Task: estimate the LDA result for trigonal ordered SnSe0.5Te1.5 (P3m1).
Answer: density of states within about 0.2 eV of the Fermi level 0.550 states/eV per atom

Task: estimate the r2SCAN+rVV10 result for trigonal ordered SnS0.5Se1.5 (P3m1).
Answer: density of states within about 0.2 eV of the Fermi level 0.347 states/eV per atom

Q: What does PBEsol give for HfWSiC (Pmmm)?
A: The density of states within about 0.2 eV of the Fermi level is 0.558 states/eV per atom.

Q: What does PBEsol give for NiPd (P-3m1)?
A: The density of states within about 0.2 eV of the Fermi level is 1.962 states/eV per atom, the mean Fermi velocity is 2.054 10⁵ m/s, the spin polarisation near the Fermi level is -74.11 %, the shear modulus (Hill average) is 59.28 GPa, the Young's modulus (Hill average) is 162.3 GPa and the elastic constant C11 is 299.3 GPa.

Q: What does LDA give for hexagonal CoAg (P63/mmc)?
A: The density of states within about 0.2 eV of the Fermi level is 1.209 states/eV per atom, the mean Fermi velocity is 2.869 10⁵ m/s, the spin polarisation near the Fermi level is -74.67 % and the largest spin moment on one atom is 1.616 μB.

Q: What does LAK give for hexagonal Pt4GeV (P-6m2) ((0001)-plane biaxial strain: -1.2%) (remark: doubtful: the average over energy may be far from the value at the Fermi level itself, and can even change the other way)?
A: The density of states within about 0.2 eV of the Fermi level is 0.777 states/eV per atom.

Q: What does PW91 give for tetragonal Hf2AgCd (P4mm) ((001)-plane biaxial strain: +1.5%)?
A: The density of states within about 0.2 eV of the Fermi level is 0.336 states/eV per atom, the mean Fermi velocity is 5.344 10⁵ m/s, the energy relative to the unstrained cell is 2.756 meV/atom and the mean in-plane stress, positive in tension is 1.328 GPa.

Task: estimate the PBEsol result for orthorhombic NbWO4 (Cmmm) (uniaxial strain ε = -0.75% along [100]).
Answer: density of states within about 0.2 eV of the Fermi level 0.471 states/eV per atom, energy relative to the unstrained cell 1.253 meV/atom and uniaxial stress, positive in tension -4.591 GPa